Calculations on orthorhombic ScPd3Ag [#65] with DFT (r2SCAN) yield an E_compound − E_competing phases of 28 meV per atom. Calculations on tetragonal RbCd4As3 [#123] with r2SCAN+rVV10 yield an E_compound − E_competing phases of 6 meV per atom.